First-principles data

Task: estimate the r2SCAN+rVV10 result for CsScP₂Se₃S₄ in C2.
Answer: occupation n_5p per Cs atom 6.0, occupied Cs 5p band center relative to the valence band maximum -7.39 eV, occupation n_3d per Sc atom 1.6, occupation n_3p per P atom 2.9, occupation n_4p per Se atom 4.5 and occupied Se 4p band center relative to the valence band maximum -1.87 eV

Task: estimate the DFT-r2SCAN result for Sc₂Pt₂Ga₃Al in Cm.
Answer: ratio of absorption cross-section to particle volume for a small sphere suspended in water at wavelengths of 400 to 700 nm 16 μm²/μm³ and ratio of absorption cross-section to particle volume for a small sphere suspended in water at wavelengths of 700 to 1350 nm 5.3 μm²/μm³

Task: estimate the r2SCAN shifted to the HSE06 gap + SOC result for Ca₅GeBi₂ in Pnma.
Answer: refractive index na at 589 nm 4.24, nb(589 nm) 3.93 and index of refraction for c-polarized light (589 nm) 4.06

Task: estimate the r2SCAN+U result for Bi₂NiRuO₈ in Cmmm.
Answer: K0 160 GPa

Task: estimate the DFT-r2SCAN result for Ag₃MgF₆ in P2₁/c.
Answer: K0 73 GPa

Q: What does DFT-r2SCAN give for KLi₃U₄S₁₂ in Im3̄?
A: The average volume per atom is 24 Å³ per atom.

Q: What does DFT-r2SCAN give for BaPd₂P in Cmmm?
A: The occupation n_5p per Ba atom is 6.0, the centroid of the occupied Ba 5p PDOS (EF = 0) is -13.31 eV, the occupation n_4d per Pd atom is 9.4, the centroid of the occupied Pd 4d PDOS (EF = 0) is -2.89 eV, the occupation n_3p per P atom is 3.9 and the centroid of the occupied P 3p PDOS (EF = 0) is -3.81 eV.

Measurements on CoSi (FeSi type, P213) find a formation enthalpy of -24 kcal/mol.
Task: estimate the DFT-r2SCAN result for cobalt monosilicide in P2₁/c.
Answer: formation energy per atom -0.5 eV per atom